Within HSE06, the (10-10) surface of ScS (P63/mmc) (9.2 Å film) is found to have a DOS within ~0.2 eV of E_F of 0.496 states/eV per atom.
Within LDA, a thin (100)-oriented layer of Rh2CoSe6 (thickness ≈ 9 Å, indices referred to the ordered cell, Te substituted for the outermost Se) is found to have a calculated band gap of 0.00 eV.
The (10-10) surface plane of MgScCu2 (P6_3/mmc) (thickness t = 7.6 Å) was studied in MS-B86bl, where its WF equals 3.64 eV.
IrCo3Ag3Cu (P-4m2) was studied in optPBE-vdW, where its DOS within ~0.4 eV of E_F equals 1.077 states/eV per atom, its spin polarisation of the electronic states near the Fermi level equals -63.37 % and its largest on-site spin moment equals 1.743 Bohr magnetons.
A thin (10-10)-oriented layer of MgPdGa (around 8 Å in thickness, indices relative to the ordered structure's axes) was studied in HSE06, where its calculated band gap equals 0.00 eV.
CaIn2SnBi2 (Pmc2_1) was studied in OFR2, where its DOS within ~0.4 eV of E_F equals 0.433 states/eV per atom.
Within r2SCAN, K4Ca4AsP3 (I4mm) is found to have a formation energy per atom of -0.98 eV per atom.
Within LDA, L12 FeNi3 is found to have a DOS within ~0.4 eV of E_F of 0.821 states/eV per atom, a spin polarisation of the electronic states near the Fermi level of -60.77 % and a largest on-site spin moment of 2.979 Bohr magnetons. When FeNi3 (Pm-3m) is measured, the ordered moment is 2.99 μB (Cu3Au type, for Fe, ordered state).
Within PET-OMat-S (machine-learned potential), a Gd dopant on a Hf site (GdHf) (8-fold site) in Hf5Si3 (P6_3/mcm) (1-in-20 replacement) is found to have an energy of substitution of 1.27 eV.
A (11-20) film of MgCu2Se2 (about 8 Å thick (on the ordered crystal's own axes), with Te for the outermost Se) was studied in PBEsol, where its calculated minimum vertical band gap equals 0.585 eV.
Within PET-OMat-S (machine-learned potential), a Fe dopant on a Co site (FeCo) (next to 2 Ag, 8 Co and 2 Cu) in Co6AgCu (C2/m) (1-in-24 replacement) is found to have an energy of substitution of -0.14 eV.
A neutral Ga antisite on the P site (GaP) (site 1 of 3) in In5GaP3As3 (Cm) (supercell of 36 atoms) was studied in r2SCAN, where its average outward breathing displacement of the defect's nearest neighbours equals 0.040 Å and its maximum host-atom displacement Δr_max equals 0.072 Å.
ZrV2Ga4 (I4/mmm) was studied in HSE06, where its bulk modulus B_0 equals 147 GPa.
Within r2SCAN+rVV10, the (010) surface plane of MnSbS2Cl (Pnma) (thickness t = 3.8 Å) (remark: not the ground state) is found to have an E_vac − E_CBM of 3.96 eV.
A neutral Ge vacancy (VGe) in MgLa2Ge2 (P4/mbm) (supercell of 30 atoms) was studied in r2SCAN, where its maximum host-atom displacement Δr_max equals 0.186 Å.
A neutral Ni vacancy (VNi) (4-fold site) in Sr2PdNi3As4 (P-4m2) (30-atom supercell, referenced to the pure elements) was studied in PBEsol, where its formation enthalpy equals 0.46 eV.
Within LDA, the (11-20) surface plane of Ta4Al2CN (P-3m1) (thickness t = 6.0 Å) is found to have a DOS within ~0.2 eV of E_F of 0.649 states/eV per atom.
K2PdTe2 (Cmc2_1) was studied in HSE06, where its calculated density equals 4.297 g/cc, its avg. NN distance r_NN equals 2.991 Å, its a-axis length equals 4.033 Å, its lattice parameter b equals 12.80 Å, its lattice parameter c equals 13.16 Å and its average distance d_avg from Te to the 2 nearest atoms equals 2.655 Å.
A B dopant on a Be site (BBe) in Li2BeSiTe4 (I-4) (1-in-4 replacement) was studied in HSE06 (remark: doubtful: it includes the strain energy of another functional's geometry), where its energy of substitution equals 3.34 eV.
Si substituting for Al in Ni2AlO4 (I41/amd) (1 in 4) was studied in BLYP (remark: doubtful: it includes the strain energy of another functional's geometry), where its energy of substitution equals 0.61 eV.
FeCo11Ni3Cu3 (P31m) (middle dopant pair) was studied in r2SCAN, where its DOS within ~0.4 eV of E_F equals 0.767 states/eV per atom, its spin polarisation of the electronic states near the Fermi level equals -64.54 %, its total spin moment per cell equals 48.29 Bohr magnetons, its largest on-site spin moment equals 2.858 Bohr magnetons and its pairwise interaction energy ΔE_int (positive = repulsive) equals 0.007 eV.
Within optPBE-vdW, the (11-20) surface plane of TaVB4 (P6/mmm) (thickness t = 6.1 Å) (remark: doubtful: it includes the strain energy of another functional's geometry) is found to have a specific surface energy of 2.78 J/m².
Within HSEsol, the (001) surface plane of trihafnium tetranitride (Hf3N4) (C2/m) (thickness t = 5.4 Å) is found to have an E_vac − E_CBM of 2.82 eV.
SnSi2N4 (Cc) was studied in GW (G0W0@r2SCAN), where its calculated widest gap in the density of states around E_F equals 3.851 eV and its calculated electronic gap between occupied and empty levels equals 3.851 eV.